Computed values

a Pca2_1 HfO₂ (011) slab in vacuum (8 cation layers) (c-axis polarization, 4 H₂O added to each side of the slab, in-plane cell area 37 Å²) was studied in PBEsol on r2SCAN+rVV10 geometries (remark: not checked against measurements), where its polymorph energy of the bulk from which the slab was cut, measured from the monoclinic (P21/c) bulk equals 60.0 meV per cation.

a Pca2_1 ZrO₂ (001) slab in vacuum (8 cation layers) (c is the polar axis, 2 O per 27 Å² exchanged for F on each surface (2 F per O), faces assigned from the as-cleaved polarization) was studied in r2SCAN+rVV10 (remark: not checked against measurements), where its polymorph energy of the bulk from which the slab was cut, measured from the monoclinic (P21/c) bulk equals 34.8 meV per cation.

Within LDA on r2SCAN+rVV10 geometries, an isolated slab with 5 metal-atom layers built from bulk P42/nmc Hf₀.₅Zr₀.₅O₂ in the (101) orientation (indexed using lattice parameters 3.6, 3.6 and 5.2 Å, alternating planes of hafnium and zirconium, uptake of 1 NH₃ per 45 Å² cell on each face) (remark: not checked against measurements) is found to have a polymorph energy of the bulk from which the slab was cut, measured from the monoclinic (P21/c) bulk of 84.7 meV per cation.